Compound  System  Theory  Remark  Pd 3d5/2 binding energy (referenced to the Fermi level, calibrated to one measured line) [eV]  Palladium 3d5/2 core-electron binding energy shift (ΔCEBE) from the same level in the substrate [eV]
pristine palladium (111) substrate  surface Pd atom (bonded to 9 Pd, and to C of the adsorbate; 0.1 Å above the adsorbate-free surface's top heavy atom) beside intact adsorbed hexafluoroacetylacetone (enol), surface coverage 0.95 nm⁻²  RPBE ΔSCF on r2SCAN+rVV10 geometries  its lab check passed, but had no case like this  335.64  0.55